First-principles data

Formula & Symmetry & Case & Functional & Remark & Result \\
\hline
Y2ScAlN4 & I-4 & Pb_Al, on 1 of 4 sublattice sites & DFT-PBEsol & - & computed widest gap near the Fermi level 0.698 eV; computed gap between filled and empty levels 0.000 eV \\
CaCoF4 & I41/a & (001) surface, 5.5 Å film & DFT-PBEsol & - & largest spin moment on one atom 2.509 μB \\
SrMg2AuGa & I4mm & Zn substituting for Mg, 1 in 10 & DFT-r2SCAN & - & substitution energy 0.13 eV \\
Cr2InCl6(11-20) slab & P-31m & 9.3 Å thick & DFT (LDA) & - & net moment 0.78 μB per atom \\
B2 CoSi & - & Mo_Co, on 1 of 16 sublattice sites & r²SCAN+rVV10 & - & substitution energy 0.52 eV \\
ScZrRuCo & F-43m & - & DFT-r2SCAN & - & volume 16.2 Å³ per atom \\
Co2Os2Ga & Cm & - & DFT (LDA) & doubtful: it includes the strain energy of another functional's geometry & energy of mixing from Os4Ga and Co4Ga in the I4/m structure -32.33 meV/atom \\
Fe2Rh6B & Fm-3m & Al_B, on 1 of 4 sublattice sites & DFT-r2SCAN & - & density of states within about 0.4 eV of the Fermi level 0.716 states/eV per atom; spin polarisation near the Fermi level 9.96 %; net spin moment of the cell 36.8 μB; largest spin moment on one atom 3.589 μB \\
CaCo4In6(100) slab & I-42m & 9.9 Å thick & DFT-r2SCAN & - & net moment 0.58 μB per atom \\
GaAl5P4As2 & P3m1 & - & GFN1-xTB (tight binding) & - & elastic constant C44 30.02 GPa; Poisson's ratio (Hill average) 0.282; Vickers hardness (empirical estimate) 5.212 GPa \\
Sc3SiSe2 & Immm & (010) surface, 10.8 Å film & DFT-PBEsol & - & density of states within about 0.2 eV of the Fermi level 0.302 states/eV per atom \\
B5N4P(100) slab & I-4 & 6.0 Å thick & mBEEF & - & ionization potential 5.57 eV \\